Simulation summary

When a (1 0 1)-oriented AlFe₂Ti₃ surface (P4/mmm) (8.3 Å thick film) is calculated with r²SCAN, the mean density of states in a window of roughly ±0.2 eV centred on EF is 0.587 states/eV per atom.
When a neutral Cl vacancy (site 1 of 3) in TaCl4 (C2/m) (40-atom cell, Cl-rich) is calculated with PBEsol (remark: doubtful: it includes the strain energy of another functional's geometry), the E_form is 4.2 eV.
We ran PBEsol on HgMg₆S₂Te₈Zn₃ (Cm) and found that its hole conductivity effective mass (directional harmonic mean) is 0.290 m_e and its mixing enthalpy with respect to R3m Mg₃Zn₂STe₄ and R3m Mg₃Hg₂STe₄ is -3.827 meV per atom.
When Li substituting for Sn in L12 Pt3Sn (Pm-3m) (1 in 8) is calculated with PET-OMat-S (machine-learned potential), the substitution energy is -0.3 eV.
We ran PET-MAD-S 1.6 (machine-learned potential) on a Zn-on-Bi substitution (Zn(Bi)) in Bi₂O₅Sr₂ (P2₁/c) (substituted fraction x = 1/8) and found that its substitution energy is 0.9 eV.
When Ni₄Pt₇ (P1̄) is calculated with BEEF-vdW (remark: doubtful: it includes the strain energy of another functional's geometry), the formation energy is 0.0 eV/atom.
We ran AM05 on the (110) surface of SrLa2 (I4/mmm) (7.9 Å film) and found that its calculated VBM–CBM gap is 0.0 eV.
We ran PBEsol on neutral N at an interstitial site (Nᵢ) in MoNb₁₄Ta (P4/mmm) (simulation box of 32 atoms) and found that its mean density of states in a window of roughly ±0.4 eV centred on EF is 1.093 states/eV per atom.
We ran MACE-MPA-0 (machine-learned potential) on a S-on-N substitution (S(N)) in Al₄As₂NP (Pmm2) (substituted fraction x = 1/4) and found that its substitution energy is -0.8 eV.
When NbTa₄W₁₁ (P4̄m2) is calculated with optPBE-vdW (remark: doubtful: it includes the strain energy of another functional's geometry), the formation energy is -0.1 eV/atom.
When a (1 0 0)-oriented InMgPt surface (I4mm) (13.9 Å thick film) is calculated with optB88-vdW, the work function φ is 4.2 eV.
When Pt₃S₅Se₅Ti₂ (P3m1) is calculated with HSE06+D3(BJ) (remark: doubtful: the average over energy may be far from the value at the Fermi level itself, and can even change the other way), the mean density of states in a window of roughly ±0.4 eV centred on EF is 0.137 states/eV per atom.
When the (100) surface of WRu3 (I4/mmm) (9.5 Å film) is calculated with PBEsol, the work function φ is 4.8 eV.
When a C-on-N substitution (C(N)) (site 2 of 4) in Al₂Ga₃N₆Sc (R3) (substituted fraction x = 1/24) is calculated with r²SCAN, the lattice constant a is 5.612 Å, the lattice constant c is 15.22 Å, the ⟨d⟩ from the doped site to its 4 NNs is 2.033 Å and the relative change in volume per atom is 0.527 %.
When a (0 0 1)-oriented Br₂Po₂Th surface (C2/m) (6.7 Å thick film) is calculated with BEEF-vdW (remark: doubtful: it includes the strain energy of another functional's geometry), the specific surface energy is 0.1 J/m2.
We ran vdW-DF-cx on a Ni-on-Pt substitution (Ni(Pt)) in A15 Mo₃Pt (substituted fraction x = 1/8) and found that its mean density of states in a window of roughly ±0.4 eV centred on EF is 1.017 states/eV per atom.
We ran PBEsol+DMFT on CrFeGaV (F4̄3m) and found that its largest long-lived d-shell local moment in the paramagnetic state is 1.534 μ_B and its maximum instantaneous local moment of a d shell is 2.443 μ_B.
When a neutral Sc vacancy (next to 5 Ag, 3 Ir and 6 Sc) in Sc4IrAg3 (R-3m) (32-atom cell, from the pure elements) is calculated with PBEsol (remark: doubtful), the E_form is 2.3 eV.
When a (112̄0)-oriented Hg₃MgTe₄ surface (R3m) (11.5 Å thick film) is calculated with HSE06, the calculated VBM–CBM gap is 1.4 eV.
We ran r²SCAN on a neutral Zr monovacancy (V(Zr)) in In₂Ir₃Zr₂ (R3̄m) (28-atom cell, μi = μi(pure element)) and found that its E_form is 4.3 eV.
When the (10-10) surface of TaNiGa (P-62m) (16.3 Å film) is calculated with HISS, the calculated VBM–CBM gap is 0.0 eV.
When rock-salt AsIn is calculated with r2SCAN+SOC, the formation energy is -0.2 eV/atom. Measurements on AsIn (F-43m) find a formation enthalpy of -58.6 kJ/mol (298 K).
When PdNi7 (P4/mmm) is calculated with r²SCAN, the elastic stiffness constant C13 is 172.5 GPa, the elastic stiffness constant C33 is 278.9 GPa, the elastic stiffness constant C44 is 131.9 GPa, the largest on-site spin moment is 0.836 μ_B and the VRH Poisson's ratio is 0.301.
We ran MS-PBEl on Sr substituting for Y in Y2WO6 (P42/mnm) (1 in 8) (remark: doubtful: it includes the strain energy of another functional's geometry) and found that its substitution energy is 4.2 eV.